r2SCAN meta-GGA gives yttrium niobium iron silicide (Y₂NbFeSi₂) in P4̄m2, #115 a heat of formation of -0.6 eV per atom.

r2SCAN+rVV10 gives KBi4S6 in Cmcm a heat of formation of -0.6 eV per atom.

r2SCAN+U+rVV10 predicts that cesium copper manganese bromide (Cs₂CuMnBr₆) in P4/nmm, #129 has a heat of formation of -1.4 eV per atom.

r2SCAN+rVV10 predicts that Fr5I2Cl3 in C2/m has a heat of formation of -2.0 eV per atom.

r2SCAN meta-GGA gives Sr2Rh4IrSb3 in P-4m2 a heat of formation of -0.6 eV per atom.

r2SCAN+rVV10 gives barium scandium selenide (BaScSe₃) in C2/m, #12 a heat of formation of -1.9 eV per atom.

r2SCAN+rVV10 predicts that Pb₃GeBr₈ in R3̄m, #166 has a heat of formation of -0.9 eV per atom.

r2SCAN+rVV10 gives francium thallium silver iodide (Fr₂TlAgI₆) in Fm3̄m, #225 a heat of formation of -0.9 eV per atom.

r2SCAN meta-GGA predicts that Sc₄AsTe₂Se in P2/m, #10 has a heat of formation of -1.5 eV per atom.

r2SCAN meta-GGA predicts that intermetallic BaRhPd₂In₄ in R3̄m, #166 has a heat of formation of -0.6 eV per atom.

r2SCAN meta-GGA predicts that Rb2Na(CO3)2 in R-3m has a heat of formation of -1.7 eV per atom.

r2SCAN meta-GGA gives intermetallic BaAg₂Al₃ in P6/mmm, #191 a heat of formation of -0.3 eV per atom.

r2SCAN+rVV10 predicts that PbKSbBr₆ in P3̄1c, #163 has a heat of formation of -1.1 eV per atom.

r2SCAN meta-GGA gives La2Pd3AuP4 in P-4m2 a heat of formation of -1.0 eV per atom.

r2SCAN+rVV10 predicts that C₃H₄CdIN₃S in P2₁/c, #14 has a heat of formation of -0.1 eV per atom.

r2SCAN meta-GGA predicts that intermetallic PdGaSn in F4̄3m, #216 has a heat of formation of -0.4 eV per atom.